Computed values

| Compound | Space group | Method | Result |
|---|---|---|---|
| La3CoRu | P21/m | DFT (r2SCAN) | elastic constant (C44) 20.3 GPa; elastic constant (C55) 12.5 GPa; elastic constant (C66) 14.3 GPa; elastic constant (C15) -1.1 GPa; elastic constant (C25) 3.9 GPa; elastic constant (C35) -2.3 GPa |
| C8H22Al2F2N2O8P2 | P-1 | r2SCAN+rVV10 | elastic constant (C11) 52.3 GPa; elastic constant (C12) 20.1 GPa; elastic constant (C13) 5.5 GPa; elastic constant (C22) 38.7 GPa; elastic constant (C23) 5.3 GPa; elastic constant (C33) 37.2 GPa |